Calculated properties

Compound & Space group & Functional & Result \\
\hline
Hf2Pt2In & P4/mbm & r2SCAN & plasma frequency 4.43 eV; rms Fermi velocity 6.00 ×10⁵ m/s; resistivity times mean free path 16.1 ×10⁻¹⁶ Ω m²; lowest plasma frequency 2.83 eV; highest plasma frequency 6.55 eV; resistivity times mean free path along best axis 8.02 ×10⁻¹⁶ Ω m² \\
TlZnInS3 & #11 & r2SCAN+rVV10 shifted to the HSE06 gap & refractive index at long wavelengths 2.61; electronic permittivity 6.80; refractive index at 589 nm 2.83; birefringence at long wavelengths 0.119; birefringence at 589 nm 0.202; onset of direct absorption at 1 per μm 2.66 eV \\
RhPd2Sn4 & R-3m & r2SCAN & states at the Fermi level 0.34 per eV per atom \\
Y3Pt2AuIn3 & #189 & r2SCAN & unscreened plasma energy of free electrons 3.90 eV; least unscreened plasma energy over polarisations 2.84 eV; lowest plasmon 11.88 eV; sunlight absorbed by an opaque piece 45 %; daylight through a 10 nm film 21 %; width of hyperbolic range 0.00 eV \\
SrZr(AsO4)2 & #12 & r2SCAN & shear modulus 36.2 GPa; Young's modulus 89.3 GPa; Poisson ratio 0.23; density 4.22 g/cm³; hydrostatic bulk modulus 46.0 GPa; universal anisotropy index 1.5 \\
K2LaAcTe4 & #10 & r2SCAN+rVV10 & gap slope with pressure -71.8 meV/GPa; calculated gap slope with log volume 1.95 eV; calculated least direct gap slope with log volume 1.92 eV; hydrostatic bulk modulus 27.2 GPa \\
SrPa2Cl11 & #140 & r2SCAN+rVV10 & mean Bader basin volume (Sr) 19.6 Å³; mean Bader basin volume (Pa) 18.8 Å³; mean Bader basin volume (Cl) 32.2 Å³ \\
potassium hexabromoosmate(IV) & #139 & r2SCAN+rVV10 & density 4.64 g/cm³ \\
Ba2SmBiO6 & R-3 & r2SCAN & nearest neighbours (Bi–O) 2.10 Å; nearest neighbours (Sm–O) 2.29 Å; nearest neighbours (Ba–O) 2.75 Å \\
CuAg3 & C2/m & r2SCAN & colour CIELAB (L*) 93; colour CIELAB (a*) 1; colour CIELAB (b*) 15; colour CIELAB (C*) 15 \\
Pt2AuIn & #139 & r2SCAN & electrons per atom (filled shells, Pt 5d) 9.1; band centre from the Fermi level (filled shells, Pt 5d) -2.99 eV; electrons per atom (filled shells, Au 5d) 9.7; band centre from the Fermi level (filled shells, Au 5d) -4.63 eV; electrons per atom (filled shells, In 5s) 1.2; band centre from the Fermi level (filled shells, In 5s) -6.78 eV \\
SrZr6O2F22 & P63mc & r2SCAN & nearest neighbours (Zr–O) 2.04 Å; nearest neighbours (Zr–F) 2.08 Å; nearest neighbours (F–F) 2.43 Å; nearest neighbours (Sr–F) 2.53 Å \\